{"compound": "isolated neutral Br–Cs atom pair", "system": "lowest electronic state found, relative to the separated-atom limit", "method": "scalar-relativistic MP2", "remark": "not checked against measurements", "interaction potential at an internuclear distance of 1.3 Å [eV]": 82.00, "interaction potential at an internuclear distance of 1.4 Å [eV]": 56.97, "interaction potential at an internuclear distance of 1.5 Å [eV]": 39.76, "interaction potential at an internuclear distance of 1.6 Å [eV]": 28.14, "interaction potential at an internuclear distance of 1.8 Å [eV]": 13.34, "interaction potential at an internuclear distance of 2 Å [eV]": 5.106}